Simulation summary

compound  symmetry  case  functional  result
ilmenite-type CuVO3  R-3  gap: HSE06, wavelength: 589, thickness: 500  r²SCAN with independent particles and HSE06's gap  polarization anisotropy of the absorption onset 0.06 eV; α at λ = 589 nm 72.29 per μm; theoretical maximum solar cell efficiency for a film 500 nm thick 31.1 %; independent-particle electronic dielectric constant 14.00
NaHfF$_5$  Cmcm  gap: HSE06, wavelength: 589, thickness: 500  r²SCAN with independent particles and HSE06's gap  polarization anisotropy of the absorption onset 0.13 eV; α at λ = 589 nm 0.00 per μm; independent-particle electronic dielectric constant 2.09; Abbe's number 92.0
KBa$_3$SnSb  Pmc2$_1$  gap: G0W0, wavelength: 1064, thickness: 500  r²SCAN+rVV10 with independent particles and G0W0's gap  polarization anisotropy of the absorption onset 0.44 eV; α at λ = 1064 nm 3.62 per μm; theoretical maximum solar cell efficiency for a film 500 nm thick 22.5 %; independent-particle electronic dielectric constant 10.69
(POBr3)(Br2)3  P63  -  r²SCAN+D4 with independent particles and HSE06's gap  polarization anisotropy of the absorption onset 0.25 eV